Calculated properties

At the r²SCAN+rVV10 level, polar orthorhombic (Pca21) ZrO2 with Ca on 3.12% of the cation sites and compensating vacancies on 1.56% of the O sites ((001) film at +2% biaxial strain, one quasi-random Zr31CaO63 cell) shows an effective coordination of Ca atoms of 5.9, a mean bond length of calcium atoms of 2.323 angstrom, an effective coordination of Zr atoms of 6.5, a mean bond length of zirconium atoms of 2.153 angstrom, an effective coordination of O atoms of 3.3 and a mean bond length of oxygen atoms of 2.156 angstrom.
At the r²SCAN+rVV10 level, vacancy-compensated Ca-doped HfO₂ (monoclinic, P21/c) with 3.12% Ca on cation sites and 1.56% vacancies on O sites (epitaxially strained to the (001) plane of the polar phase at -3% biaxial strain, in its own lowest-energy orientation, single Hf₃₁CaO₆₃ SQS) shows an effective coordination of Ca atoms of 5.7, a mean bond length of calcium atoms of 2.236 angstrom, an effective coordination of Hf atoms of 6.5, a mean bond length of hafnium atoms of 2.096 angstrom, an effective coordination of O atoms of 3.4 and a mean bond length of oxygen atoms of 2.098 angstrom.
According to r²SCAN+rVV10, vacancy-compensated Ca-doped Hf₀.₅Zr₀.₅O₂ (monoclinic, P21/c) with 3.12% Ca on cation sites and 1.56% vacancies on O sites (epitaxially strained to the (111) plane of the polar phase at +1% biaxial strain, in its own lowest-energy orientation, single Zr₁₆Hf₁₅CaO₆₃ SQS) has an effective coordination of Ca atoms of 5.8, a mean bond length of calcium atoms of 2.272 angstrom, an effective coordination of Hf atoms of 6.6, a mean bond length of hafnium atoms of 2.118 angstrom, an effective coordination of Zr atoms of 6.6 and a mean bond length of zirconium atoms of 2.131 angstrom.
At the r²SCAN+rVV10 level, Ca-substituted perovskite SrTiO₃ (4 Ca on Sr sites per 8 formula units) (one quasi-random cell, (001) film at -2% biaxial strain, space group P42mc) (remark: not checked against measurements; for one orientation of the dopants) shows a Ca-site ECoN of 8.6, a maximum displacement d_max of Ca from its ideal site of 0.58 angstrom, an avg. bond distance for Ti of 1.912 angstrom, a minimum bond length around Ti of 1.815 angstrom, a Ti-site ECoN of 5.3 and a maximum displacement d_max of Ti from its ideal site of 0.23 angstrom.
At the r²SCAN+rVV10 level, P42/nmc-phase Hf₀.₂₅Zr₀.₇₅O₂ whose cation sites are 3.12% Ca and whose O sites are 1.56% vacant, the vacancies compensating the dopant (zero pressure, one Zr₂₄Hf₇CaO₆₃ SQS) shows an effective coordination of Ca atoms of 6.7, a mean bond length of calcium atoms of 2.322 angstrom, an effective coordination of Zr atoms of 6.7, a mean bond length of zirconium atoms of 2.155 angstrom, an effective coordination of Hf atoms of 6.6 and a mean bond length of hafnium atoms of 2.136 angstrom.
According to r²SCAN+rVV10, Ca-doped antipolar orthorhombic Pbca HfO₂ with 6.25% Ca on the cation sites and 3.12% charge-compensating O vacancies on the O sites (zero pressure, one Hf₃₀Ca₂O₆₂ SQS) has an effective coordination of Ca atoms of 5.8, a mean bond length of calcium atoms of 2.308 angstrom, an effective coordination of Hf atoms of 6.6, a mean bond length of hafnium atoms of 2.126 angstrom, an effective coordination of O atoms of 3.4 and a mean bond length of oxygen atoms of 2.130 angstrom.
At the r²SCAN+rVV10 level, P42/nmc-phase HfO₂ whose cation sites are 6.25% Ca and whose O sites are 3.12% vacant, the vacancies compensating the dopant (epitaxially strained to the (001) plane of the polar phase at -2% biaxial strain, in its own lowest-energy orientation, single Hf₃₀Ca₂O₆₂ SQS) (remark: the tetragonal cell is distorted, and is tetragonal only on average) shows an effective coordination of Ca atoms of 7.1, a mean bond length of calcium atoms of 2.371 angstrom, an effective coordination of Hf atoms of 6.7, a mean bond length of hafnium atoms of 2.118 angstrom, an effective coordination of O atoms of 3.4 and a mean bond length of oxygen atoms of 2.125 angstrom.